{"compound": "amorphous SiO₂ slab bearing 4.1 OH per square nanometer of surface", "system": "band of the Si-O stretch of OH bonded to Si (mixed with the Si-O stretch of O bonded to Ru and Si; the higher in wavenumber of 2 such; one mode per cell) at the reacting site before the step O-H* + O-Ru(EtCp)* → (O)2Ru* + EtCpH (earlier: Ru(EtCp)(dmpd) binds at O-H and loses dmpd as Hdmpd; dmpd = 2,4-dimethylpentadienyl), 1.5 nm² cell", "method": "rev-vdW-DF2", "remark": "not checked against measurements; one small patch, and a learned potential made the glass", "IR intensity per cell from the dynamic dipole normal to the surface [km/mol]": 100}
{"compound": "H-saturated Si(100)-2×1 (two H per dimer, one on each Si)", "system": "band of the C-H stretch of CH2 bonded to C and N (the lower in wavenumber of 2 such; one mode per cell) at the reacting site after the step Si-H* + Hf(NEtMe)4 → Si-NEtMe* + HfH(NEtMe)3, 1.2 nm² cell", "method": "rev-vdW-DF2", "remark": "not checked against measurements; the product may have lower forms", "IR intensity per cell from the dynamic dipole normal to the surface [km/mol]": 0.3}